First-principles data

r²SCAN run on tetragonal ZnSiBi2 [I-42d, #122] finished: E_f = 0.2 eV atom⁻¹
PW91 run on orthorhombic Nb4ZnAg2Al6Si3 [Pmm2, #25] (remark: doubtful: it includes the strain energy of another functional's geometry) finished: E_f = -0.3 eV atom⁻¹
GGA-PBEsol run on Cu2O [Pn-3m] finished: E_f = -0.4 eV atom⁻¹; vs experiment: formation enthalpy = -168.6 kJ/mol (cuprite, 298 K)
r2SCAN+D3(BJ) run on monoclinic Sn3S2Se4 [Cm, #8] (remark: doubtful: it includes the strain energy of another functional's geometry) finished: E_f = -0.5 eV atom⁻¹